Simulation summary

At the BEEF-vdW level, Re₃Al₅ intermetallic in Cmmm, No. 65 shows a near-Fermi-level density of states (DOS, window half-width ≈ 0.4 eV) of 0.776 states/eV per atom. At the r2SCAN+SOC level, neptunium telluride (Np₂Te₅) in P4₂/nmc, No. 137 shows a near-Fermi-level density of states (DOS, window half-width ≈ 0.4 eV) of 0.757 states/eV per atom, a maximum local spin moment of 3.368 μ_B and a largest single-atom μ_orb (magnitude) of 1.485 μ_B. According to HSE06, Zr2TiV6Mn3 in Immm (+1% uniaxial strain along [001]) has a near-Fermi-level density of states (DOS, window half-width ≈ 0.4 eV) of 0.661 states/eV per atom, a strain-induced change in total energy of 1.220 meV per atom and a uniaxial stress (tension positive) of 2.755 GPa. According to LDA, Pu5Si3 in I4/mcm has a near-Fermi-level density of states (DOS, window half-width ≈ 0.4 eV) of 3.042 states/eV per atom, a spin polarization ratio near the Fermi energy of 67.59 % and a maximum local spin moment of 5.110 μ_B. According to vdW-DF2, Mn₂IrCo₂CuAl₂ in Fmm2, No. 42 has a near-Fermi-level density of states (DOS, window half-width ≈ 0.4 eV) of 0.563 states/eV per atom, a spin polarization ratio near the Fermi energy of 21.94 % and a maximum local spin moment of 2.920 μ_B. At the r2SCAN level, silver germanide (Ag₃Ge) in Pmmn, No. 59 shows a near-Fermi-level density of states (DOS, window half-width ≈ 0.4 eV) of 0.261 states/eV per atom. According to r2SCAN, yttrium ruthenium oxide (Y₂Ru₂O₇) in Fd3̄m, No. 227 (remark: doubtful: the average over energy may be far from the value at the Fermi level itself, and can even change the other way) has a near-Fermi-level density of states (DOS, window half-width ≈ 0.4 eV) of 0.241 states/eV per atom. At the r2SCAN level, Pb₅Si₄C₃ in Pm, No. 6 shows a near-Fermi-level density of states (DOS, window half-width ≈ 0.4 eV) of 0.250 states/eV per atom. According to HSE06+D3(BJ), C18H8N4Te2 in C2/m (-2% biaxial strain in the (001) plane) has a near-Fermi-level density of states (DOS, window half-width ≈ 0.4 eV) of 0.063 states/eV per atom. According to TM, ruthenium platinum nickel germanide (RuPt₃Ni₄Ge₄) in P3m1, No. 156 has a near-Fermi-level density of states (DOS, window half-width ≈ 0.4 eV) of 0.607 states/eV per atom. At the TM level, CoAg₆Al intermetallic in P4/mmm, No. 123 ((001) biaxial strain, ε∥ = +2.25%, ε⊥ = 0) shows a near-Fermi-level density of states (DOS, window half-width ≈ 0.4 eV) of 0.393 states/eV per atom and a maximum local spin moment of 1.881 μ_B. According to r2SCAN, strontium yttrium oxide (Sr₂YO₃) in P3̄m1, No. 164 (P3m1 ordered phase, 17% dissimilar pairs) has a near-Fermi-level density of states (DOS, window half-width ≈ 0.4 eV) of 0.188 states/eV per atom and a ΔE relative to the P3̄m1 ordered structure (33% unlike pairs) of 10.27 meV per atom.